First-principles data

Pb3Hf2SnO9 in P3m1, Sb substituting for Pb (site 3 of 3), 1 in 9 by HSE06 → calculated largest eigenvalue gap in the neighborhood of the Fermi level 4.067 eV, calculated occupied-unoccupied gap 0.000 eV
YScCTe in P6_3mc, No. 186 by PBEsol → minimum optical phonon frequency ω_min at the Γ point (imaginary modes negative) 76.53 cm-1
In2AlAs3 in P6_3mc, No. 186, neutral As-on-In antisite (site 2 of 2), supercell of 36 atoms by r2SCAN → calculated largest eigenvalue gap in the neighborhood of the Fermi level 0.521 eV, calculated occupied-unoccupied gap 0.521 eV
NaO3Cl in P2_13, No. 198, (110) slab, 9.3 Å thick by r2SCAN → ionization potential 6.77 eV
NaCu3V4O12 in Im-3, Cd substituting for Cu, 1 in 6 by SG4 (remark: doubtful: it includes the strain energy of another functional's geometry) → ΔE_sub -0.46 eV
Sr2RhPt3Si4 in P-4m2, No. 115, La-on-Sr substitution, 1 of 8 replaced by PBEsol → electronic density of states near the Fermi level (within about 0.4 eV) 0.471 states/eV per atom
Mg2HgSe3 in Cc, No. 9 by HSE06 → calculated electronic band gap 2.19 eV
NaO4I in C2/c, No. 15, Li-on-Na substitution, 1 of 4 replaced by HSE06@PBE → calculated largest eigenvalue gap in the neighborhood of the Fermi level 4.064 eV, calculated occupied-unoccupied gap 4.064 eV
In5GaP3As3 in Pm, No. 6 by BLYP → calculated occupied-unoccupied gap 0.042 eV
RuCo3 in P-3m1, (10-10) surface, 8.9 Å film by HSE06 → magnetic moment 1.56 Bohr magnetons per atom
HfNAt in Pmmn, No. 59, two-dimensional crystal, 2-layer slab by HSE06+D3 → conduction-band effective mass 0.26 m_e
Ta3Ag2 in I4/mmm, No. 139 by r²SCAN+SOC → electronic density of states near the Fermi level (within about 0.2 eV) 0.586 states/eV per atom
RaAs3 in C2/m, No. 12, Cs-on-Ra substitution, 1 of 8 replaced by HSE06 → electronic density of states near the Fermi level (within about 0.4 eV) 0.099 states/eV per atom
Sr2Pd in I4/mcm, No. 140 by PBEsol → minimum optical phonon frequency ω_min at the Γ point (imaginary modes negative) -34.01 cm-1
YScFe2CGe2 in Cm, No. 8, neutral Fe-on-C antisite, 28-atom supercell, elemental reference states by HSE06 (remark: doubtful: it includes the strain energy of another functional's geometry) → formation energy 3.88 eV
Sc3Ni2Ga in P4/mmm, No. 123, (110) slab, 4.5 Å thick by MACE-MPA-0 (machine-learned potential) → E_surf 1.10 J/m²
Nb6FeSn2 in P31m, No. 157, Cd-on-Sn substitution, 1 of 6 replaced by PBEsol → ΔE_sub 1.46 eV
Ti3Cu4Ge2 in P-62m, No. 189 by HSE06 → electronic density of states near the Fermi level (within about 0.2 eV) 0.343 states/eV per atom
LaYSc2O6 in Pmn2_1, No. 31 by r2SCAN (remark: doubtful) → directionally averaged hole effective mass (harmonic mean) 1.086 m_e
SrMg2WN4 in Pmn2_1, No. 31, neutral Mg interstitial, 32-atom supercell, elemental reference states by MS0 (remark: doubtful: it includes the strain energy of another functional's geometry) → formation energy 4.59 eV
Ti2N2O in P1, No. 1 by r²SCANh → calculated largest eigenvalue gap in the neighborhood of the Fermi level 2.095 eV, calculated occupied-unoccupied gap 2.095 eV
IrRhZnSi in F-43m, No. 216, (110) slab, 4.2 Å thick by HSEsol → calculated electronic band gap 0.00 eV
Nb3In in Pm-3n, Zn substituting for Nb, 1 in 24 by r2SCAN → lattice parameter a 5.300 angstrom, average of the 14 shortest interatomic distances from the doping site 3.101 angstrom, change in average atomic volume -0.344 %
Sc2HfB6 in P6/mmm, No. 191 by HSE06 → electronic density of states near the Fermi level (within about 0.2 eV) 0.200 states/eV per atom
Li2CdCoN2 in Cm by PBEsol → electronic density of states near the Fermi level (within about 0.4 eV) 0.499 states/eV per atom, Poisson's ratio (Hill) 0.319, longitudinal acoustic velocity (polycrystalline average) 4.679 km s⁻¹, polycrystalline shear wave velocity 2.411 km s⁻¹, Debye temperature derived from elastic moduli 361.5 K
CaHfIr in P4/nmm, No. 129, (100) slab, 6.7 Å thick by HSE06 → E_vac − EF 3.42 eV
Mn2Ga2Se5 in P-3m1, No. 164 by HSE06 (remark: not the ground state; doubtful) → calculated electronic band gap 0.40 eV
PbZnSeTe, sheet by PBEsol (remark: doubtful) → conduction band minimum below the vacuum level 4.33 eV
Pb5CdS6 in P-3m1, No. 164 by PET-MAD-S 1.6 (machine-learned potential) → stiffness matrix element C44 33.74 GPa, Poisson's ratio (Hill) 0.328, longitudinal acoustic velocity (polycrystalline average) 3.520 km s⁻¹, polycrystalline shear wave velocity 1.783 km s⁻¹, Debye temperature derived from elastic moduli 201.9 K
V7W6 in R-3m, No. 166, (10-11) slab, 8.4 Å thick by PET-OMat-S (machine-learned potential) → E_surf 2.80 J/m²
PtBi2Se in R-3m, No. 166, (11-20) slab, 5.9 Å thick by r2SCAN → E_surf 0.59 J/m²
Au2Sn in I4/mmm, No. 139, (101) slab, 10.2 Å thick by HSE06 → electronic density of states near the Fermi level (within about 0.2 eV) 0.296 states/eV per atom